AuMg$_{2}$Sn (110) in P4/mmm, 13.8 Å thick
functional: DFT (LDA)
vacuum work function: 4.17 eV

IrO$_{3}$ (11-20) in R-3c, 7.2 Å thick
functional: DFT-HSE06
vacuum work function: 7.08 eV

AlCu$_{4}$Y$_{5}$ (101) in P4/mmm, 10.1 Å thick
functional: DFT-PBEsol
vacuum work function: 3.51 eV

Ti3Cu4Al2 in P-3m1, (11-20) surface, 8.5 Å film
functional: DFT-PBEsol
vacuum work function: 4.40 eV